Simulation summary

crystal  symmetry  case  method  remark  result
CdO  -  sheet  LDA  -  highest zone-centre vibration of the computed cell 460.4 cm⁻¹
MnSe  #166  (11-20) plane strained biaxially by -1%  PBEsol  -  highest zone-centre vibration of the computed cell 178.4 cm⁻¹; largest spin moment on one atom 4.031 μB; energy relative to the unstrained cell 1.611 meV/atom; mean in-plane stress, positive in tension -1.406 GPa
In$_3$PSb$_2$  #63  -  MACE-MPA-0 (machine-learned potential)  doubtful: the cells may differ in a second way, such as a distortion that only some of them made, so their differences needn't come from the stated change  highest zone-centre vibration of the computed cell 270.1 cm⁻¹; energy relative to the I4/mmm order -24.80 meV/atom